Calculated properties

1. TaW4Ru in P-3m1: r2SCAN meta-GGA theoretical density 17.78 g/cm^3, mean nearest-neighbour (NN) spacing 2.704 angstrom, a-axis length 4.495 angstrom, c lattice constant 5.430 angstrom, mean bond length between the Ru site and its 8 nearest neighbours 2.744 angstrom
2. I8BrCl3 in P1: rVV10 theoretical density 4.399 g/cm^3, mean nearest-neighbour (NN) spacing 2.715 angstrom, a-axis length 5.179 angstrom, b-axis lattice constant 6.971 angstrom, c lattice constant 12.84 angstrom, Br–neighbour distance averaged over the 2 closest atoms 2.767 angstrom
3. Hf₄ZnInN₂ in P6̄m2: r2SCAN meta-GGA theoretical density 11.88 g/cm^3, mean nearest-neighbour (NN) spacing 2.423 angstrom, a-axis length 3.234 angstrom, c lattice constant 14.24 angstrom, mean bond length between the Hf site and its 3 nearest neighbours 2.240 angstrom
4. In₃B₃AlAs₇ in R3m: GGA-PBEsol theoretical density 5.288 g/cm^3, mean nearest-neighbour (NN) spacing 2.273 angstrom, a-axis length 3.847 angstrom, c lattice constant 68.21 angstrom, mean bond length between the B site and its 4 nearest neighbours 2.241 angstrom
5. HfRu3N4 in Pm-3m: r2SCAN meta-GGA theoretical density 10.76 g/cm^3, mean nearest-neighbour (NN) spacing 2.181 angstrom, a-axis length 4.363 angstrom, mean bond length between the Ru site and its 6 nearest neighbours 2.181 angstrom
6. Ba₂Ag in P3̄m1: r2SCAN meta-GGA theoretical density 4.019 g/cm^3, mean nearest-neighbour (NN) spacing 3.345 angstrom, a-axis length 4.830 angstrom, c lattice constant 7.824 angstrom, mean bond length between the Ag site and its 6 nearest neighbours 3.345 angstrom
7. Pd5PtCu2 in I4/mmm: r2SCAN meta-GGA theoretical density 12.51 g/cm^3, mean nearest-neighbour (NN) spacing 2.715 angstrom, a-axis length 5.439 angstrom, c lattice constant 7.665 angstrom, Pd–neighbour distance averaged over the 12 closest atoms 2.716 angstrom, Pt–neighbour distance averaged over the 12 closest atoms 2.716 angstrom
8. Cs₂CaCdBr₆ in Fm3̄m: HSE06 hybrid DFT theoretical density 4.120 g/cm^3, mean nearest-neighbour (NN) spacing 3.033 angstrom, a-axis length 11.31 angstrom, mean bond length between the Ca site and its 6 nearest neighbours 2.876 angstrom
9. SrNiAgZn in R3m: r2SCAN meta-GGA theoretical density 6.139 g/cm^3, mean nearest-neighbour (NN) spacing 2.675 angstrom, a-axis length 4.320 angstrom, c lattice constant 16.04 angstrom, mean bond length between the Ag site and its 6 nearest neighbours 2.626 angstrom
10. Bi₃Sb₂Te in P3̄m1: GGA-PBEsol theoretical density 8.740 g/cm^3, mean nearest-neighbour (NN) spacing 3.139 angstrom, a-axis length 4.525 angstrom, c lattice constant 10.69 angstrom, mean bond length between the Bi site and its 6 nearest neighbours 3.163 angstrom
11. CZTSe in I4̄2m: r2SCAN meta-GGA theoretical density 5.634 g/cm^3, mean nearest-neighbour (NN) spacing 2.438 angstrom, a-axis length 5.690 angstrom, c lattice constant 11.42 angstrom, Se–neighbour distance averaged over the 4 closest atoms 2.469 angstrom [expt.: density 5.67 g/cm³ (stannite, 298 K), a = 5.681, c = 11.34 Å (stannite, 300 K)]
12. TiNiCuAl in P63mc: r2SCAN meta-GGA theoretical density 6.087 g/cm^3, mean nearest-neighbour (NN) spacing 2.447 angstrom, a-axis length 4.058 angstrom, c lattice constant 7.542 angstrom, mean bond length between the Ti site and its 14 nearest neighbours 2.787 angstrom
13. SnSi₃Ge₄ in Pm: r2SCAN meta-GGA theoretical density 4.434 g/cm^3, mean nearest-neighbour (NN) spacing 2.422 angstrom, a-axis length 5.704 angstrom, b-axis lattice constant 4.024 angstrom, c lattice constant 8.051 angstrom, conventional unit cell angle β 90.05 degrees
14. Cd₂Si₂PSbAs₂ in C2: HSE06 hybrid DFT theoretical density 4.910 g/cm^3, mean nearest-neighbour (NN) spacing 2.404 angstrom, a-axis length 12.42 angstrom, b-axis lattice constant 5.962 angstrom, c lattice constant 5.991 angstrom, conventional unit cell angle β 117.1 degrees
15. CsLaSe₂O₈ in P3̄m1: r2SCAN meta-GGA theoretical density 3.561 g/cm^3, mean nearest-neighbour (NN) spacing 1.846 angstrom, a-axis length 5.869 angstrom, c lattice constant 8.718 angstrom, mean bond length between the Se site and its 4 nearest neighbours 1.642 angstrom
16. Cs2AgScBr6 in Fm-3m: HSE06 hybrid DFT theoretical density 4.372 g/cm^3, mean nearest-neighbour (NN) spacing 2.932 angstrom, a-axis length 11.09 angstrom, mean bond length between the Sc site and its 6 nearest neighbours 2.655 angstrom